We ran PBE+D3(BJ) on CuSbCl4 (P2/m, monoclinic) and found that its average distance from the Sb site to its 6 nearest neighbors is 2.678 Å.
When Li2TaSbO6 (C2/m, monoclinic) is calculated with LDA, the average distance from the Sb site to its 6 nearest neighbors is 1.996 Å.